Compound; Functional; Shortest bond from adsorbate Co to surface Si [Å]; Shortest bond from adsorbate Co to surface Co [Å]; Co-C bond length within the adsorbate [Å]; C-O bond length within the adsorbate [Å]
Co(CO) adsorbed on the Co/Si-terminated CoSi2(110) surface; rev-vdW-DF2; 2.44; 2.67; 1.75; 1.15